formula & symmetry & functional & remark & mixing energy relative to GeSnSTe and GeSnSeTe in the R3m structure [meV/atom] \\
\hline
ordered Ge$_{0.5}$Sn$_{0.5}$Se$_{0.25}$S$_{0.25}$Te$_{0.5}$ & Pm, no. 6 & HSE06 & doubtful: it includes the strain energy of another functional's geometry & -1.101 \\